DFT results

* Sc2NbZn in P4/mmm, on the lattice of Sc2ZrZn: r2SCAN density of states within about 0.2 eV of the Fermi level 0.822 states/eV per atom, mean Fermi velocity 3.292 10⁵ m/s
* ordered In₀.₅Al₀.₅N in R3m, no. 160, -1.5% (10-10) biaxial strain: GW (G0W0 from PBE) theoretical smallest direct gap 1.804 eV; vs experimental value: In0.5Al0.5N (alloy, wurtzite, P63mc): optical gap 2.56 eV (film, sputtered on sapphire, degenerate n-type 10^20-10^21 cm-3, Burstein-Moss shifted)
* TaCr2 in Fd-3m: r2SCAN Poisson's ratio (Hill average) 0.364, longitudinal speed of sound in a polycrystal 5.632 km/s, transverse speed of sound in a polycrystal 2.600 km/s, elastic Debye temperature 365.5 K
* ZnCd3Zr4Bi4 in I4mm: PET-OMat-S (machine-learned potential) shear modulus (Hill average) 17.92 GPa, Young's modulus (Hill average) 48.24 GPa, elastic constant C11 80.61 GPa, elastic constant C12 29.56 GPa, elastic constant C13 38.92 GPa, elastic constant C33 97.72 GPa